1. monoclinic Al2 As4 B1 In1 (No. 6), -1.6% uniaxial strain along [100]: SevenNet-0 (machine-learned potential) cell volume per atom 22.0 A^3/atom